Calculated properties

DFT-PBEsol gives tetragonal YVO4 (I41/amd) a conduction-band effective mass of 1.11 m0.

SCAN+rVV10 predicts that rhombohedral MgTiO3 (R32) (R32 order with 12% unlike pairs) has a conduction-band effective mass of 3.49 m0.

DFT-r2SCAN gives beta-Ga2Se3 (Cc) (+2% uniaxial strain along [001], other dimensions held) a conduction-band effective mass of 0.18 m0.

r2SCAN+D3(BJ) gives trigonal S (P3221) a conduction-band effective mass of 0.64 m0.

rVV10 predicts that gamma-TeO2 (-1% uniaxial strain along [001]) (remark: doubtful: it relaxed to a cell whose proportions differ from the given one's by over 8%) has a conduction-band effective mass of 0.65 m0.

rMS-RPBEl gives Ba2PdTe (R-3m) a conduction-band effective mass of 0.30 m0.

TASK predicts that monoclinic C6H22N2O6P2 (P21/c) has a conduction-band effective mass of 1.32 m0.

DFT-PBEsol gives Ga2SiGeO6 (P31m) (at 12 GPa) a conduction-band effective mass of 0.37 m0.